{"formula": "the reaction CH3C(CH2)N* → CH3CN* + CH2* on Ni/Si-terminated NiSi(111)", "xc": "rev-vdW-DF2", "remark": "the surface itself rearranges", "breaking C–C bond length in the transition state [Å]": 2.18, "transition-state imaginary-mode wavenumber with immobile slab atoms, sign dropped [cm^-1]": 264, "net Bader charge of the adsorbate at the transition state [e]": -2.70, "ZPE(TS) − ZPE(reactant state) [eV]": -0.11}
{"formula": "ZrO2(-111) (monoclinic, clean surface)", "case": "reacted hexafluoroacetylacetone (enol) (split into C5HF6O2 (on Zr) and H (on O)), surface coverage 0.75 nm⁻²", "xc": "r²SCAN on r²SCAN+rVV10 geometries", "remark": "other products may be lower", "vacuum level (VL) shift due to the adsorbate, referenced to the adsorbate-free surface [eV]": -0.20}
{"formula": "tetragonal P42/nmc ZrO2 with Tb substituting 6.25% of the cation sites and charge-compensating vacancies on 1.56% of the O sites", "case": "zero pressure, one Zr30Tb2O63 SQS", "xc": "r²SCAN+rVV10", "remark": "not checked against measurements", "mean high-frequency relative permittivity": 5.05}
{"formula": "pristine Ru(0001)", "case": "Ru atom (in C10H9Ru; bonded to 8 C, and to 3 Ru of the surface) of reacted RuCp2 (split into C10H9Ru (on Ru) and H (on Ru)), surface coverage 0.99 nm⁻²", "xc": "r²SCAN ΔSCF on r²SCAN+rVV10 geometries", "remark": "its lab check passed, but had no case like this; other products may be lower; less sure for a transition metal in a compound", "Ru 3d5/2 binding energy (referenced to the Fermi level, calibrated to one measured line) [eV]": 280.07, "ΔBE(Ru 3d5/2) vs. the substrate peak [eV]": 0.07, "Ru 3d5/2 CLS in the initial-state approximation, relative to the substrate peak [eV]": -0.27, "screening component of the substrate-referenced ruthenium 3d5/2 binding-energy shift [eV]": 0.34}
{"formula": "indium-doped wurtzite AlN (33.3% of cation sites)", "case": "(0001) film, biaxial strain ε = 0%, one Al32In16N48 quasirandom cell, no domain walls", "xc": "GGA-PBEsol", "remark": "the same calculation in r2SCAN+rVV10 missed its lab check", "clamped-film piezoelectric coefficient d33,f along the film normal [pm/V]": 4.14}
{"formula": "gaseous PMe(OSiMe3)", "case": "name: methyl(trimethylsiloxo)phosphorus", "xc": "ωB97M-V//ωB97X-D3(BJ)", "remark": "not checked against measurements", "adiabatic EA [eV]": 0.63}
{"formula": "hydrogenated amorphous silicon carbide (a-SiC:H, 42 at.% H, Si40C44H60 cell)", "case": "one Ne atom", "xc": "r²SCAN on r²SCAN+rVV10 geometries", "remark": "not checked against measurements; the glass is a bond-switching model", "5-cell median of the bottleneck energy on the easiest permeation path through the glass, relative to the permeant in vacuum [eV]": 0.96, "median diffusion activation energy E_D (5 cells, maximum along the most favourable pathway through the glass, measured from the most stable site) [eV]": 0.97}
{"formula": "rhombohedral GeTe", "case": "K-for-Ge substitution (K_Ge)", "xc": "HSE06 hybrid DFT", "nearest-neighbour distance d_NN of K (neighbour: Te), charge -1 [Å]": 3.20, "K off-site displacement, q = -1 [Å]": 0.21}
{"formula": "amorphous In-Zn oxide (In:Zn = 1:2)", "case": "Zn atom (neighbours O at 1.96, 1.97, 2.10 and 2.11 Å; H at 1.74 Å; nearest metal Zn at 2.93 Å; 1.74 Å from the defect) at interstitial H (charge 0; as H on metal; nearest metals Zn at 1.7 Å, Zn at 1.8 Å, In at 2.3 Å, In at 2.7 Å and Zn at 3.5 Å)", "xc": "r2SCAN meta-GGA", "remark": "a learned potential made the glass; this form is never the stable one in HSE06", "spin-up minus spin-down s-electron count in the atomic PAW sphere [electrons]": 0.001, "p-orbital spin population in the atom's PAW sphere [electrons]": 0.008, "d-projected spin population within the atomic PAW sphere [electrons]": 0.053}
{"formula": "OBO* → BO* + O* on Rh(111)", "xc": "optB88-vdW//rev-vdW-DF2", "remark": "not checked against measurements", "reaction energy E_rxn, non-interacting separate adsorbates [eV]": 0.56}
{"formula": "cubic TiN", "sg": "#225", "case": "[010] step on the (100) surface, no reconstruction, monolayer-high, from the (301) vicinal surface with 6.3 Å wide terraces", "xc": "LDA on rescaled PBEsol geometries", "remark": "rough, as it depends on the slab's thickness; such dipoles came out smaller than the few measured ones", "electric dipole moment of one repeat length of step (positive for work function change ΔΦ < 0) [D]": -0.010}
{"formula": "glassy InGaZnO4", "case": "Zn atom (neighbours O at 1.98, 2.12, 2.14 and 2.20 Å; H at 1.64 Å; nearest metal Zn at 2.69 Å; 1.64 Å from the defect) at an O vacancy holding one H (charge -1; as H on metal; the missing O was bonded to 1 In, 1 Ga and 2 Zn; nearest metals Zn at 1.9 Å, Zn at 2.1 Å, In at 2.7 Å, Ga at 2.7 Å and Zn at 3.1 Å)", "xc": "LAK ΔSCF on r²SCAN geometries", "remark": "not checked against measurements; a learned potential made the glass; metals trap two of the electrons, and in HSE06 such forms are almost never as stable as charge +1; without the cell's charged background, about 0.2 eV higher per unit of positive charge", "zinc 2p core-level binding energy minus its mean value in the film without defects [eV]": 0.05}
{"formula": "post-reactive complex for Rh(CH2CHCH2)3 + BH3 → RhH(CH2CHCH2)2 + BH2CH2CHCH2 (ligand exchange, gas phase)", "case": "calculated as a singlet", "xc": "PBE0-D3(BJ)//ωB97X-D3(BJ)", "remark": "not checked against measurements", "ΔH(298 K) relative to separated reactants [kJ/mol]": -120.0}
{"formula": "H atom transfer from adsorbed CH3CHCH to the Al-terminated Al3Ta(110) surface, leaving CH3CCH*", "xc": "harmonic transition-state theory on rev-vdW-DF2", "remark": "this method missed its lab check on barriers", "200 °C forward rate constant, log10(k/s⁻¹)": 2.3, "300 °C forward rate constant, log10(k/s⁻¹)": 4.0, "400 °C forward rate constant, log10(k/s⁻¹)": 5.2, "log10 of the reverse rate constant in s⁻¹ at 300 °C, per site at unit coverages": 8.7}
{"formula": "H_O in a-InZnO (In:Zn = 1:5)", "xc": "r2SCAN meta-GGA", "remark": "a learned potential made the glass; not checked against measurements; in r2SCAN it would probably ionise first at some sites", "σ(E_m,min) over sites, metal-bound H → OH, q = +1 [eV]": 0.22}
{"formula": "dissociative ionization of gaseous IrBr(CO)3 by electron impact to give IrBr(CO)2 + CO⁺ + 2 e⁻", "xc": "CCSD(T)//ωB97X-D3(BJ)", "remark": "not checked against measurements", "thermochemical threshold at 0 K [eV]": 15.45}
{"formula": "CoSi", "sg": "P213", "case": "antisite disorder, long-range order parameter 0.50, where 1 is ordered and 0 random, begun with parallel moments", "xc": "r²SCAN on PBEsol geometries", "remark": "the lattice partly rebuilt itself on relaxing; a cell changed shape, which a film might not allow; not fully relaxed; this functional tends to overestimate metals' moments", "mean absolute local magnetic moment [Bohr magnetons]": 0.17, "max. abs. site magnetic moment [Bohr magnetons]": 1.65}
{"formula": "a-In-Zn-O (cation ratio In:Zn = 1:1)", "case": "Zn atom (bonded to 3 O; to 4 O without the defect; 1.66 Å from the defect) at an O vacancy (charge 0; the missing O was bonded to 2 In and 1 Zn; nearest metals Zn at 1.7 Å, In at 1.7 Å, In at 2.1 Å, In at 3.2 Å and In at 3.4 Å)", "xc": "r2SCAN meta-GGA", "remark": "such values missed their lab check; a learned potential made the glass", "nuclear quadrupole coupling constant C_Q of ⁶⁷Zn [MHz]": -19.2, "asymmetry parameter of the nuclear quadrupole interaction": 0.65}
{"formula": "free pair of neutral phosphorus atoms", "case": "lowest state found, referenced to the free atoms", "xc": "scalar-relativistic LDA", "remark": "not checked against measurements", "V(r = 0.4 Å) [eV]": 1099.2, "V(r = 0.45 Å) [eV]": 805.4, "V(r = 0.5 Å) [eV]": 593.0, "V(r = 0.6 Å) [eV]": 339.1, "V(r = 0.7 Å) [eV]": 207.7, "V(r = 0.8 Å) [eV]": 134.1}
{"formula": "CHF3 on the chlorinated rutile TiO2(110) surface carrying 2.6 terminal and 2.6 bridging Cl atoms per nm²", "case": "associative (non-dissociative) adsorption at 0.87 nm⁻²", "xc": "r²SCAN+rVV10", "Bader charge on the adsorbate (net, positive for electron loss) [e]": -0.01, "adsorption-induced vacuum level shift [eV]": -0.22}
{"formula": "monoclinic HfO2", "case": "C–N defect pair (C_O–N_O), charge +2, at a 3-fold site of O, C1 symmetry, local vibrational mode: the only one, mainly a stretch of N-C", "xc": "RPBE at r²SCAN's lattice", "remark": "its lab check passed, but had no case like this", "ν_harm [cm^-1]": 1680}
{"formula": "zinc-blende GeSi", "sg": "F-43m", "case": "Nb on Ge's site, ordered model, charge +1, Nb relaxed off the site, no free-carrier scattering, 1e20 defects/cm³", "xc": "r²SCAN + T-matrix and Boltzmann transport", "remark": "this method missed its lab check on dopants that give free carriers; the real, disordered material conducts heat much less well", "avg. phonon-defect scattering rate (ΔM only, f = 0.5 THz) [ns⁻¹]": 0.00077, "avg. phonon-defect scattering rate (ΔM only, f = 1 THz) [ns⁻¹]": 0.014, "avg. phonon-defect scattering rate (ΔM only, f = 1.5 THz) [ns⁻¹]": 0.087, "avg. phonon-defect scattering rate (ΔM only, f = 2 THz) [ns⁻¹]": 0.43, "avg. phonon-defect scattering rate (ΔM only, f = 3 THz) [ns⁻¹]": 6.8, "avg. phonon-defect scattering rate (ΔM only, f = 4 THz) [ns⁻¹]": 5.6}
{"formula": "reaction Ir(EtCp)(CO)2* → Ir(cyclo[C(CHCH3)CHCHCHCH])(CO)2* + H* on Ir(111)", "xc": "harmonic transition-state theory on r²SCAN+rVV10//rev-vdW-DF2", "remark": "the same calculation in rev-vdW-DF2 missed its lab check on barriers", "200 °C forward rate constant, log10(k/s⁻¹)": 8.2, "300 °C forward rate constant, log10(k/s⁻¹)": 9.1, "400 °C forward rate constant, log10(k/s⁻¹)": 9.7, "log10 of the reverse rate constant in s⁻¹ at 300 °C, per site at unit coverages": 1.2, "log10 of the reactive uptake coefficient per gas-surface collision at T = 300 °C": 0.0}
{"formula": "interstitial H in non-crystalline Ga-Zn oxide of metal ratio Ga:Zn = 5:1", "case": "realization no. 7 of the 174-atom cell, electron chemical potential at the CBM, atomic reference ½H2", "xc": "HISS", "remark": "a learned potential made the glass; the activation energy is too high, to judge by measurements", "ΔE_f(min) + ΔE_m(long-range) for charge state +1 [eV]": 1.46}
{"formula": "tetragonal Cu4RbSe3", "sg": "#123", "case": "at the r2SCAN equilibrium geometry", "xc": "r²SCAN + Boltzmann transport with a constant mean free path", "remark": "this method missed its lab check; so anisotropic that a polycrystal's value can lie far from the mean", "apparent carrier concentration from the magnitude of the mean Hall coefficient at 295 K [×10²² cm⁻³]": 0.534, "Hall mobility at 295 K normalized to a 1 nm mean free path [cm²/(V s)]": 3.51}
{"formula": "dissociation of adsorbed CH3C(CH)NCHCHN into adsorbed CH3C(C)NCHCHN and H on the Al/Ni-terminated NiAl(110) surface", "xc": "harmonic transition-state theory on optB88-vdW//rev-vdW-DF2", "remark": "the same calculation in rev-vdW-DF2 missed its lab check on barriers", "200 °C forward rate constant, log10(k/s⁻¹)": 5.0, "300 °C forward rate constant, log10(k/s⁻¹)": 6.4, "400 °C forward rate constant, log10(k/s⁻¹)": 7.4, "log10 of the reverse rate constant in s⁻¹ at 300 °C, per site at unit coverages": 8.5}
{"formula": "LiLuSn", "sg": "P63mc", "case": "r2SCAN structure", "xc": "GGA-PBEsol", "mean Fermi velocity v_F [×10⁵ m/s]": 4.38}
{"formula": "NH2/NH-terminated amorphous Si3N4 (4.3 NH2/nm², 4.3 NH/nm²)", "case": "tricarbonyl(trimethylenemethane)ruthenium adsorbed on a full inhibitor layer of benzotriazole (bound by benzotriazole + NH2* → C6H4N3* + NH3; 3.4 per nm²), less one molecule per cell,, surface cell area 1.16 nm²", "xc": "transition-state theory on rev-vdW-DF2//r²SCAN+rVV10", "remark": "not checked against measurements; one patch of a glass that a learned potential made; the slab has a lower form; with estimated vibrations", "Arrhenius parameter E_a of molecular desorption at 250 °C [eV]": 0.50, "log10 k_des (k_des in s⁻¹) for desorption of the intact molecule at 150 °C": 11.6, "log10 k_des (k_des in s⁻¹) for desorption of the intact molecule at 250 °C": 12.8}
{"formula": "gaseous AlMe2(Me-amd)", "case": "name: (N,N'-dimethylacetamidinato)dimethylaluminium", "xc": "ωB97M-V//ωB97X-D3(BJ)", "N(2p) character of the hole left by vertical ionisation [%]": 86, "H(1s) character of the hole left by vertical ionisation [%]": 11, "root-mean-square radius of the orbital emptied on vertical ionisation [Å]": 1.8}
{"formula": "bare TiO2-terminated tetragonal SrTiO3(001)", "case": "etch step *Ti + *OH + HF(g) → *Ti-F + H2O(g) (HF turning OH into H2O, with its F going to Ti; once the site has reacted with 1 HF), 1.21 nm² supercell", "xc": "HSE06-D3(BJ)//r²SCAN+rVV10", "remark": "not checked against measurements; no saddle was found; the barrier from the intact adsorbed state is unknown", "effective activation energy E_a,eff (largest uphill climb from any state to a later one, desorption included) [eV]": 0.58}
{"formula": "SiBrI* → SiI* + Br* on the Si-terminated tetragonal MoSi2(112) surface", "xc": "optB88-vdW//rev-vdW-DF2", "remark": "the same calculation in rev-vdW-DF2 missed its lab check", "activation energy from the adsorbed reactant [eV]": 0.18}
{"formula": "Al(CH3)I2 adsorbed on Cu(111)", "xc": "detailed balance with unit sticking on RPBE//rev-vdW-DF2", "remark": "the same calculation in rev-vdW-DF2 missed its lab check on binding energies", "log10(k_des/s⁻¹) at 200 °C": 8.7, "log10(k_des/s⁻¹) at 300 °C": 10.1, "log10(k_des/s⁻¹) at 400 °C": 11.0}